{"formula": "La2FeAlO6", "sg": "P4/mmm", "xc": "AM05", "net magnetic moment [μB per atom]": 0.2}
{"formula": "cubic LaMnO₃", "xc": "DFT (PBE)", "net magnetic moment [μB per atom]": 0.7}
{"formula": "MgMnTe₂", "sg": "P4̄m2, no. 115", "case": "+2.4% uniaxial strain along [001], other dimensions held", "xc": "r²SCANh", "net magnetic moment [μB per atom]": 0.0}
{"formula": "NaTiNBr", "sg": "R3m, no. 160", "xc": "r2SCAN meta-GGA", "net magnetic moment [μB per atom]": 0.2}
{"formula": "CrFeAlSb", "sg": "P2₁, no. 4", "xc": "optB86b-vdW", "net magnetic moment [μB per atom]": 1.0}
{"formula": "HfTiV₂O₈", "sg": "P2, no. 3", "case": "at 3 GPa", "xc": "DFT (PBEsol)", "net magnetic moment [μB per atom]": 0.2}
{"formula": "Pb₂NbTiO₆", "sg": "P4/mmm, no. 123", "case": "+1% uniaxial strain along [110]", "xc": "r2SCAN meta-GGA", "net magnetic moment [μB per atom]": 0.1}
{"formula": "CuCo₂O₄ spinel", "xc": "PBE+U", "remark": "doubtful: the cells may be in different spin or electronic states, so their differences needn't come from the stated change", "net magnetic moment [μB per atom]": 0.8}
{"formula": "MnPTe3", "sg": "C2/m", "xc": "SCAN", "net magnetic moment [μB per atom]": 0.8}
{"formula": "TaAlCo6", "sg": "P-6m2", "xc": "WC", "net magnetic moment [μB per atom]": 0.7}
{"formula": "PdNi₂", "sg": "Immm, no. 71", "case": "+1.5% uniaxial strain along [001], other dimensions held", "xc": "AM05", "net magnetic moment [μB per atom]": 0.6}
{"formula": "LaErPAs", "sg": "R3m", "xc": "DFT (PBE)", "net magnetic moment [μB per atom]": 0.7}